r2SCAN gives a neutral vacancy on the Mo sublattice ($\mathrm{V_{Mo}}$) (12-fold site) in Mo$_3$Al$_8$ (space group #12) (supercell size: 33 atoms, chemical potential limit: Al-rich) a defect formation enthalpy ΔH$_f$ of 1.0 eV.